Computed values

LaYAgAl (F-43m), neutral silver antisite on the aluminum site (Ag<sub>Al</sub>), cell size N<sub>atoms</sub> = 32; N12; density of states within about 0.4 eV of the Fermi energy: 0.924 states/eV per atom
Co<sub>2</sub>NiGa<sub>3</sub> (P4/mmm), iron at the cobalt position (Fe<sub>Co</sub>), 1 out of 8; r2SCAN; density of states within about 0.4 eV of the Fermi energy: 0.496 states/eV per atom
Sr3MgN (R-3m), F substituting for N, 1 in 7; PBEsol; density of states within about 0.4 eV of the Fermi energy: 0.745 states/eV per atom
LaZrTaN<sub>3</sub> (P2<sub>1</sub>/m), neutral vacancy on the lanthanum sublattice (V<sub>La</sub>), cell size N<sub>atoms</sub> = 24; vdW-DF-cx; density of states within about 0.4 eV of the Fermi energy: 0.354 states/eV per atom
Au9Ag2Sn (P4/mmm), neutral Sn-on-Au antisite (site 3 of 4), 24-atom cell; vdW-DF3-opt1; density of states within about 0.4 eV of the Fermi energy: 0.301 states/eV per atom
Sr<sub>2</sub>CuNi<sub>3</sub>Sb<sub>4</sub> (C222), platinum at the nickel position (Pt<sub>Ni</sub>) (5-fold site), 1 out of 9; HISS; density of states within about 0.4 eV of the Fermi energy: 0.350 states/eV per atom
V<sub>2</sub>CrCo (P4/mmm), neutral cobalt antisite on the chromium site (Co<sub>Cr</sub>), cell size N<sub>atoms</sub> = 32; BEEF-vdW; density of states within about 0.4 eV of the Fermi energy: 0.988 states/eV per atom; spin polarization near the Fermi level: 31.08 %; total spin moment m<sub>s</sub> of the cell: 10.45 μ_B; largest local magnetic moment (spin contribution): 1.100 μ_B
Hf<sub>4</sub>Ti<sub>3</sub>CN<sub>6</sub> (R3m), sulfur at the nitrogen position (S<sub>N</sub>) (site 2 of 6), 16.7% S substitution; r2SCAN+SOC; density of states within about 0.4 eV of the Fermi energy: 0.370 states/eV per atom
CaAg<sub>5</sub> (F-43m); AM05; density of states within about 0.4 eV of the Fermi energy: 0.389 states/eV per atom
Sr<sub>2</sub>NiZn<sub>2</sub>P<sub>3</sub> (P6<sub>3</sub>/mmc); LDA; density of states within about 0.4 eV of the Fermi energy: 0.377 states/eV per atom; largest local magnetic moment (spin contribution): 0.001 μ_B
FeSi (Pm-3m); r2SCAN+rVV10; density of states within about 0.4 eV of the Fermi energy: 0.475 states/eV per atom
Rb<sub>2</sub>TaF<sub>2</sub>Br<sub>4</sub> (C2/m); r2SCAN+SOC; density of states within about 0.4 eV of the Fermi energy: 0.296 states/eV per atom
V<sub>5</sub>Mo (Cmmm); HSE06; density of states within about 0.4 eV of the Fermi energy: 0.986 states/eV per atom
TiCoSn (Pnma), Pb substituting for Sn, 1 in 8; LDA; density of states within about 0.4 eV of the Fermi energy: 0.601 states/eV per atom
YZrSb (I4/mmm); r2SCAN; density of states within about 0.4 eV of the Fermi energy: 0.911 states/eV per atom
A15 V3Ge (Pm-3n), Pb substituting for V, 1 in 24; BEEF-vdW; density of states within about 0.4 eV of the Fermi energy: 0.982 states/eV per atom
Ti<sub>4</sub>Mo<sub>3</sub>Al<sub>9</sub> (P4/mmm), neutral vacancy on the titanium sublattice (V<sub>Ti</sub>) (site 2 of 3), cell size N<sub>atoms</sub> = 32; PBEsol; density of states within about 0.4 eV of the Fermi energy: 0.658 states/eV per atom
HfZr<sub>7</sub>N<sub>8</sub> (P-6m2); r2SCAN; density of states within about 0.4 eV of the Fermi energy: 0.259 states/eV per atom
La<sub>4</sub>BiTe<sub>7</sub> (P-4m2), neutral bismuth antisite on the tellurium site (Bi<sub>Te</sub>) (site 4 of 5), cell size N<sub>atoms</sub> = 24; N12 (remark: doubtful); density of states within about 0.4 eV of the Fermi energy: 0.349 states/eV per atom
TiAl<sub>2</sub> (I4<sub>1</sub>/amd), zirconium at the titanium position (Zr<sub>Ti</sub>), 1 out of 8; HSE06; density of states within about 0.4 eV of the Fermi energy: 0.321 states/eV per atom
Y<sub>2</sub>Pt<sub>6</sub>Si (R-3m); HSE06; density of states within about 0.4 eV of the Fermi energy: 0.256 states/eV per atom
Nb<sub>2</sub>PtGa<sub>3</sub> (P6<sub>3</sub>/mmc); PBEsol; density of states within about 0.4 eV of the Fermi energy: 0.383 states/eV per atom; polycrystalline shear modulus in the Voigt-Reuss-Hill approximation: 89.10 GPa; Young's modulus (Voigt–Reuss–Hill average): 230.7 GPa; elastic stiffness constant C<sub>11</sub>: 296.9 GPa; elastic stiffness constant C<sub>12</sub>: 116.7 GPa; elastic stiffness constant C<sub>13</sub>: 130.2 GPa
ScHf<sub>6</sub>N<sub>8</sub> (Fm-3m); HSE06 (remark: doubtful); density of states within about 0.4 eV of the Fermi energy: 0.146 states/eV per atom
PdAu<sub>3</sub> (P6<sub>3</sub>/mmc); MS-B86bl (remark: doubtful); density of states within about 0.4 eV of the Fermi energy: 0.402 states/eV per atom